Q: What does r²SCAN+rVV10 give for the reaction O-SiH3* + H2Se → O-SiH2(SeH)* + H2 (co-reactant's ligand exchange; following O-H* + SiH3(NiPr2) → O-SiH3* + HNiPr2; the grafted Si is bonded to one O of the surface) on α-cristobalite SiO2(101) with 4.9 single silanols per nm² (1.63 nm² cell)?
A: The d_TS(H-H) for the new bond is 0.88 Å, the TS bond length of the new Si-Se bond is 2.76 Å, the TS bond length of the scissile Se-H bond is 2.03 Å, the TS bond length of the scissile Si-H bond is 1.69 Å and the transition-state ν_imag (lower bound) is 609 1/cm.